ZnI2 (R-3m): calculated and measured properties

### Density
| source | value | notes |
|---|---|---|
| rev-vdW-DF2 | 5.499 g/cm³ | calculated |
| measured | 4.736 g/cm³ | trigonal R-3m |

### Lattice constant a
| source | value | notes |
|---|---|---|
| rev-vdW-DF2 | 4.055 Å | calculated |
| measured | 4.25 Å | CdCl2 type |

### Lattice constant c
| source | value | notes |
|---|---|---|
| rev-vdW-DF2 | 20.31 Å | calculated |
| measured | 21.5 Å | CdCl2 type |